Simulation summary

Task: estimate the HISS result for ordered Zn1.5Cd0.5InPN4 [P1, No. 1] (remark: doubtful: it includes the strain energy of another functional's geometry).
Answer: energy of mixing from Zn2InPN4 and Cd2InPN4 in the Pmn21 structure 13.20 meV/atom

Task: estimate the WC result for ordered Zn0.5Cd1.5InPN4 [P1, No. 1] (remark: doubtful: it includes the strain energy of another functional's geometry).
Answer: energy of mixing from Zn2InPN4 and Cd2InPN4 in the Pmn21 structure 12.83 meV/atom